Simulation summary

According to LC-ωPBE, IrRhP4 (space group Pc) (remark: doubtful: it includes the strain energy of another functional's geometry) has a ΔH_mix relative to RhP2 (P21/c) and IrP2 (P21/c) of -0.303 meV atom⁻¹.